Compound & Symmetry & System & Method & Remark & Formation energy [eV] \\
\hline
SnSi₆Ge₇ & Cm & neutral interstitial Li atom, 42-atom cell, chemical potentials of the pure elements & r2SCAN & doubtful: it includes the strain energy of another functional's geometry & 0.21 \\
antifluorite Li2Se & Fm-3m & neutral Se vacancy, 48-atom cell, Se-rich & LDA & doubtful: it includes the strain energy of another functional's geometry & 4.82 \\
Cu2InAlSe4 & P-3m1 & neutral In vacancy, 32-atom cell, from the pure elements & PET-OMat-S (machine-learned potential) & - & 2.71 \\
cubic Laves phase ZrFe₂ & - & neutral Fe vacancy defect, supercell size: 24 atoms, chemical potential limit: Zr-rich & MACE-MPA-0 (machine-learned potential) & - & 2.11 \\
Ga4TeSe2S & P3m1 & neutral Te-on-Se antisite (site 1 of 2), 32-atom cell, from the pure elements & PET-OMat-S (machine-learned potential) & doubtful: it includes the strain energy of another functional's geometry & 0.65 \\
MoTe₂ & - & neutral antisite Mo on the Te sublattice (site 1 of 2) in a sheet, supercell size: 36 atoms, chemical potential limit: Te-rich & PET-MAD-S 1.6 (machine-learned potential) & - & 4.26 \\
MoSeTe & P6₃mc & neutral interstitial Mo, 24-atom cell, chemical potentials of the pure elements & rev-vdW-DF2 & - & 3.01 \\
Li₂TaPO₆ & R3 & neutral P vacancy defect, 40-atom cell, chemical potentials of the pure elements & AM05 & doubtful: it includes the strain energy of another functional's geometry & 15.55 \\
ordered YTa₀.₅Nb₀.₅O₄ & C2 & neutral interstitial O, 24-atom cell, chemical potentials of the pure elements & TPSS & doubtful: it includes the strain energy of another functional's geometry & 1.48 \\
InAlO₃ & R3m & neutral interstitial In, 35-atom cell, chemical potentials of the pure elements & SevenNet-l3i5 (machine-learned potential) & - & 5.08 \\
SnPtS2Se2 & P3m1 & neutral Pt vacancy, 24-atom cell, from the pure elements & MACE-MPA-0 (machine-learned potential) & doubtful: it includes the strain energy of another functional's geometry & 3.43 \\
LiAg₃ & P6₃/mmc & neutral interstitial Ag, in-plane strain: +3% biaxial, plane: (0001), cell size: 24 atoms, μ_Ag at the Ag-rich limit & r2SCAN & doubtful: it includes the strain energy of another functional's geometry & 1.65 \\
ordered Ga₀.₃₇₅Al₀.₆₂₅Sb & Cm & neutral antisite Al on the Sb sublattice (site 6 of 6), 32-atom cell, chemical potentials of the pure elements & r2SCAN & doubtful & 1.92 \\
Si₄GeC₃ & P4̄3m & neutral Ge vacancy defect, 32-atom cell, chemical potentials of the pure elements & PET-OMAD-S (machine-learned potential) & - & 0.90 \\
ordered In₀.₂₅Ga₀.₇₅Te₀.₅Se₀.₅ & P3m1 & neutral Te vacancy defect (site 1 of 2), 32-atom cell, chemical potentials of the pure elements & SevenNet-l3i5+D3(BJ) (machine-learned potential) & - & 2.17 \\
Ti₂AlN MAX phase & - & neutral Ti vacancy defect, 32-atom cell, chemical potentials of the pure elements & LDA & doubtful: it includes the strain energy of another functional's geometry & 4.08 \\
NiAs-type PtSn & P63/mmc & neutral Pt vacancy, 32-atom cell, Sn-rich & MS2 & doubtful: it includes the strain energy of another functional's geometry & 0.53 \\
cubic Laves phase HfW₂ & - & neutral Hf vacancy defect, supercell size: 24 atoms, chemical potential limit: W-rich & PBE & - & 5.85 \\
ordered AlP₀.₂₅As₀.₂₅Sb₀.₅ & P1 & neutral antisite Sb on the P sublattice, 32-atom cell, chemical potentials of the pure elements & PBEsol & - & 0.66 \\
ordered Hf₀.₇₅Zr₀.₂₅O₂ & Pmm2 & neutral O vacancy defect (site 6 of 6), 24-atom cell, chemical potentials of the pure elements & PBE & - & 6.03 \\
Ge4STe3 & Pm & neutral Te-on-Ge antisite (site 4 of 4), 32-atom cell, from the pure elements & r2SCAN & - & 1.07 \\
Al3GaP4 & Cm & neutral P vacancy (site 2 of 4), 32-atom cell, from the pure elements & SevenNet-0 (machine-learned potential) & - & 3.50 \\
Hf3TiN4 & Pm-3m & neutral Ti-on-Hf antisite, 32-atom cell, from the pure elements & PET-OMat-S (machine-learned potential) & - & 0.11 \\
TiPt₇Si₈ & Pm & neutral antisite Ti on the Pt sublattice (site 3 of 7), 32-atom cell, chemical potentials of the pure elements & r2SCAN & - & 0.37 \\